DFT results

1. TiSiO4 in C2, no. 5, F_O center (site 4 of 5), 12.5% F: PBEsol net spin magnetic moment per cell 1 μ_B, highest spin magnetic moment among all atomic sites 0.462 μ_B